Computed values

PCl3/Ru(0001), clean surface, undissociated, 0.99 molecules/nm² | rev-vdW-DF2 (remark: at best metastable, as a reacted form is lower in r2SCAN+rVV10) | shortest P-Ru bond length between adsorbate and surface 2.15 Å